{"formula": "4H-silicon carbide", "sg": "P6_3mc", "case": "H interstitial adjacent to Mg incorporated on the Si sublattice (H(i)–Mg(Si)), ground-state configuration in each charge state", "xc": "r²SCAN", "remark": "not checked against measurements", "ΔV_rel (q = +1, E_F = E_V) [Å3]": 9.1, "relaxation volume of the defect with charge +1, electron chemical potential at the CBM [Å3]": 9.5, "rate of change of the formation energy with equibiaxial tensile strain in (001), charge +1, Fermi level at the top of the valence band [meV/%]": -293, "strain derivative of the defect formation energy for uniaxial stress along [100] (tensile strain positive), charge state +1, E_F at the VBM, minimum over defect orientations [meV/%]": -120, "strain coefficient of the formation energy (tension positive) for uniaxial loading along [100] with free lateral relaxation, most positive over orientations, charge +1, Fermi level at E_V [meV/%]": -113}
{"formula": "cubic diamond (carbon)", "case": "H interstitial adjacent to a substitutional S dopant (H(i)–S(C)), ground-state configuration in each charge state", "xc": "DD-r²SCAN", "ΔV_rel (q = +1, E_F = E_V) [Å3]": 9.9, "relaxation volume of the defect with charge +1, electron chemical potential at the CBM [Å3]": 10.8, "rate of change of the formation energy with equibiaxial tensile strain in (001), charge +1, Fermi level at the top of the valence band [meV/%]": -518, "strain derivative of the defect formation energy for uniaxial stress along [110] (tensile strain positive), charge state +1, E_F at the VBM, minimum over defect orientations [meV/%]": -304, "strain coefficient of the formation energy (tension positive) for uniaxial loading along [110] with free lateral relaxation, most positive over orientations, charge +1, Fermi level at E_V [meV/%]": -209}